Simulation summary

The point defect Re_Ge in cristobalite-like germanium(IV) selenide (#122) was studied in r²SCAN+rVV10 (remark: the spin is unsure; this charge state isn't settled), where its Re local moment for q = +2 (PAW sphere) equals 0.54 Bohr magnetons, its Re local moment for q = 0 (PAW sphere) equals 0.67 Bohr magnetons and its Re local moment for q = -2 (PAW sphere) equals 0.57 Bohr magnetons.